Calculated properties

We ran r2SCAN+U on AgPbPuCl6 in P42nm and found that its mean Ag Bader volume is 20.2 Å3, its mean Pb Bader volume is 24.6 Å3, its mean Pu Bader volume is 20.9 Å3 and its mean Cl Bader volume is 33.7 Å3.

We ran r2SCAN+U on trigonal CaInNpCl6 in P-31c, no. 163 and found that its mean Ca Bader volume is 13.2 Å3, its mean In Bader volume is 33.4 Å3, its mean Np Bader volume is 21.6 Å3 and its mean Cl Bader volume is 36.8 Å3.